{"compound": "orthorhombic Cu3 S2 Ta1 Te2", "space_group": "#35", "method": "PET-OMat-S (machine-learned potential)", "formation energy [eV per atom]": -0.45}
{"compound": "orthorhombic ordered YFe2Si0.5Ge1.5", "space_group": "#38", "method": "PBEsol", "formation energy [eV per atom]": -0.60}